Computed values

CoGe (P63/mmc) (started as P63/mmc) was studied in RPA@r2SCAN, where its energy relative to the C2/m phase equals 55.46 meV atom⁻¹. Within PET-MAD-S 1.6 (machine-learned potential), carbon (Ia-3, No. 206) is found to have an energy relative to the C2/m phase of 533.9 meV atom⁻¹.